DFT results

| Compound | Space group | Case | Functional | Remark | Energy of substitution [eV] |
|---|---|---|---|---|---|
| BeGeAs2 | R3m | Si substituting for Ge, 1 in 7 | r2SCAN+D3(BJ) | doubtful: it includes the strain energy of another functional's geometry | -0.16 |
| galena (lead sulfide) | - | Sb at the Pb position (SbPb), 1/16 substitution | DFT (PBE) | doubtful | 1.03 |